Computed values

formula & space group & system & theory & remark & result & experimental value \\
\hline
Cu2P2O7 & Fdd2 & - & DFT-r2SCAN & - & largest local moment 0.72 μB; saturation magnetization 0.00 T; min(E_non-FM) − EFM -4 meV per magnetic atom & - \\
Sr12Co5FeGa6As6O18 & C222 & double counting: following, bands: r2scan, kelvin: 600 & r²SCAN+DMFT at 600 K, paramagnetic & with its metals' d counts shifted unequally & effective mass enhancement from dynamical mean-field theory 1.37; Sommerfeld coefficient γ per formula unit from DMFT 40.5 mJ/(mol K²) & - \\
MgScHfTiO6 & R3 & - & DFT-HSE06 & - & calculated E_gap 2.4 eV & - \\
Rb2LuIrO6 & Fm-3m & - & DFT-r2SCAN & - & largest local moment 0.64 μB; saturation magnetization 0.00 T; abs((N_↑ − N_↓)/(N_↑ + N_↓)) at EF 0.00 %; min(E_non-FM) − EFM -38 meV per magnetic atom & - \\
MgCrSi & P4/nmm & - & DFT-PBEsol & - & E_f -0.1 eV per atom & - \\
Ti2Fe3Si & P63/mmc & - & DFT-r2SCAN & - & largest local moment 2.14 μB; saturation magnetization 0.61 T; abs((N_↑ − N_↓)/(N_↑ + N_↓)) at EF 34 % & - \\
RuWO4 & I41md & - & r²SCAN+U & - & mean atomic volume 11 Å³ per atom & - \\
Cr2SnBi4 & P-3m1 & - & r²SCAN+rVV10 & - & ρ_calc 9.05 g cm⁻³; decomposition energy ΔEd (compound minus competing phases) 61 meV per atom; cohesive energy 2.96 eV per atom; DOS at the Fermi level 0.34 per eV per atom & - \\
Y5AsP3 & Cm & - & DFT-HSE06 & - & decomposition energy ΔEd (compound minus competing phases) 10 meV per atom & - \\
Fe3GaO4F4 & Pmc21 & - & r²SCAN+U & - & mean atomic volume 12 Å³ per atom & - \\
Na2CuCoF7 & C2/c & - & r²SCAN+U & - & largest local moment 3.05 μB; saturation magnetization 0.00 T; min(E_non-FM) − EFM -37.2 meV per magnetic atom & - \\
Te & R32 & without spin polarization & r²SCAN+rVV10 & - & E_f 0.1 eV per atom & Te (amorphous): formation enthalpy 2.7 kcal/mol (298 K, relative to crystalline Te) \\
Na3Ni(AsO4)(CO3) & P21/m & - & DFT-HSE06 & - & net magnetic moment μ 0.0 μB/atom & - \\
BiInNbTe5 & P3 & - & r²SCAN+rVV10 & the magnetic order is undecided & net magnetic moment μ 0.1 μB/atom & - \\
Ti2TaVN6 & P-4m2 & - & DFT-r2SCAN & - & E_f -1.3 eV per atom & - \\
Cr3Co27Pt10 & P-6m2 & - & DFT-r2SCAN & - & largest local moment 2.75 μB; saturation magnetization 1.21 T; abs((N_↑ − N_↓)/(N_↑ + N_↓)) at EF 34 %; min(E_non-FM) − EFM -43 meV per magnetic atom & - \\